Calculated properties

Sn interstitial in a-Ni60Nb40 (relaxed from the largest voids, mean over sites) was studied in RPBE on r²SCAN geometries (remark: not checked against measurements; a learned potential made the glass), where its solution energy with respect to elemental bulk Sn equals 0.51 eV.
Within LAK on r²SCAN geometries, an O atom (bonded to 4 Zn; to 5 Zn without the defect; 2.88 Å from the defect) at an O vacancy holding one H (charge -1; as H on metal; the missing O was bonded to 4 Zn; nearest metals Zn at 1.7 Å, Zn at 1.8 Å, Zn at 2.3 Å, Zn at 3.2 Å and Zn at 3.4 Å) in non-crystalline In-Zn oxide of metal composition In:Zn = 1:2 (remark: such values missed their lab check; a learned potential made the glass; it may ionize in a larger cell; metals trap two of the electrons, and in HSE06 such forms are almost never as stable as charge +1; includes a lasting rearrangement of the glass) is found to have a ¹⁷O NMR quadrupolar coupling parameter C_Q of 5.42 MHz.
Within optB88-vdW//rev-vdW-DF2, the reaction acac* + N2H4* → Hacac* + NH2NH* on Pt(111) (Hacac: acetylacetone (enol), acac: acetylacetonate) (remark: the same calculation in rev-vdW-DF2 missed its lab check; a lower minimum lies just before the saddle) is found to have an activation energy E_a (reference: reactants adsorbed separately) of 0.13 eV.
An O atom (bonded to 4 In; 3.23 Å from the defect) at an O vacancy holding one H (charge -1; as H on metal; the missing O was bonded to 3 In; nearest metals In at 1.9 Å, In at 2.0 Å, In at 3.4 Å, In at 3.5 Å and Zn at 3.5 Å) in amorphous In-Zn oxide (In:Zn = 5:1) was studied in DFT-r2SCAN (remark: such values missed their lab check; a learned potential made the glass; it may ionize in a larger cell; metals trap two of the electrons, and in HSE06 such forms are almost never as stable as charge +1), where its ¹⁷O NMR quadrupolar coupling parameter C_Q equals 2.78 MHz and its quadrupolar asymmetry parameter η_Q equals 0.53.